| Formula | Space group | Case | Theory | Enthalpy of formation [eV per atom] |
|---|---|---|---|---|
| Li2PtSb | F-43m | - | r2SCAN+rVV10 | -0.71 |
| trigonal B₃Ba₂In₂N₃ | P321, No. 150 | - | r²SCAN | -0.87 |
| orthorhombic GaNaTe₂ | Fdd2, No. 43 | NSP calculation | r2SCAN+rVV10 | -0.69 |
| monoclinic CaLi₄O₁₂W₃ | P2/c, No. 13 | - | r²SCAN | -2.53 |
| tetragonal Ag₄AsAu₄ | I4/mmm, No. 139 | - | r²SCAN | 0.02 |
| monoclinic BiP₉ | P2₁/m, No. 11 | - | r²SCAN | 0.00 |
| orthorhombic bismuth niobate | - | - | HSE | -2.14 |
| Sm2BiSb | P63mc | no spin | r²SCAN | -1.24 |
| tetragonal Sb₃SrTh₅ | I4/mmm, No. 139 | - | r2SCAN+rVV10 | -0.77 |
| tetragonal Co₄Fe₄Ti | I4/mmm, No. 139 | - | r²SCAN | -0.17 |
| Cs2La2AsS2 | R-3m | - | optB86b-vdW | -1.59 |
| tetragonal Ge₃Hf₄Mo | I4/mcm, No. 140 | - | r²SCAN | -0.64 |
| orthorhombic IrPd₂SbTe₂ | Pnma, No. 62 | - | r²SCAN | -0.31 |
| orthorhombic Au₃BaCs | Pmma, No. 51 | - | r²SCAN | -0.61 |
| VMo2O6 | P42/mnm | - | r²SCAN | -2.27 |
| tetragonal ordered Sn₀.₅Ge₀.₅N | I4̄2d, No. 122 | - | HSE06+D3 | 0.33 |